compound & space group & system & theory & result \\
\hline
Ba2Bi2O5 & P21/c & -1.2% biaxial strain in the (001) plane & BLYP & direction-averaged hole mass mh (harmonic mean) 1.427 m_e \\
CSi3 & R3m & - & r2SCAN+rVV10 & density of states within about 0.2 eV of the Fermi energy 0.156 states/eV per atom; ⟨vF⟩ 6.728 10⁵ m/s \\